| Formula | Symmetry | System | Method | Average volume per atom [Å^3/atom] |
|---|---|---|---|---|
| HfTaTeSSe2 | Pm | 1 + 1 superlattice | r²SCAN+rVV10 | 24.0 |
| Fe2Co4ZnSi | P4/nmm | 2 + 2 superlattice | GGA-PBEsol | 10.8 |
| In2SeS | P4/mmm | 3 + 3 superlattice | GGA-PBEsol | 23.2 |
| Sn3Pb3SeSTe4 | Pm | 1 + 1 superlattice | BEEF-vdW | 33.7 |